Simulation summary

## orthorhombic SrSn₂Te₃(100) surface [Immm], t_film = 9.1 Å
DFT-HSE06 results
valence band maximum below the vacuum level: 4.4 eV

## CuGeO3 [P21/c]
HISS results
maximum atom-resolved spin moment: 0.795 μB

## orthorhombic TaMo₂WSe₈ [Pmm2]
r2SCAN+D3(BJ) results
density of states N(E) averaged over approximately EF ± 0.4 eV: 0.299 states/eV per atom
enthalpy of mixing ΔH_mix from the Pmm2 end members TaW₃Se₈ and TaMo₃Se₈: -1.196 meV/atom

## monoclinic HfTi₅V₂N₄ [Pm], Mo_V (site 1 of 2), doped with 16.7% molybdenum
DFT-PBEsol results
density of states N(E) averaged over approximately EF ± 0.4 eV: 0.559 states/eV per atom

## tetragonal La₂Fe₂O₃S₂(100) surface [I4/mmm], t_film = 7.9 Å
DFT-PBEsol results
work function Φ: 3.5 eV

## tetragonal SrMgPt₂Zn [I4̄m2], Y_Sr, site fraction 1/5
WC results
density of states N(E) averaged over approximately EF ± 0.4 eV: 0.372 states/eV per atom

## tetragonal Ti₃WAl₂ [P4/mmm], neutral Ti_W, supercell of 24 atoms
r2SCAN+D3(BJ)-ATM results
density of states N(E) averaged over approximately EF ± 0.4 eV: 0.736 states/eV per atom

## trigonal GaBPSb [P3m1], Si_P, site fraction 1/9
MACE-MPA-0 (machine-learned potential) results
energy of substitution: 1.0 eV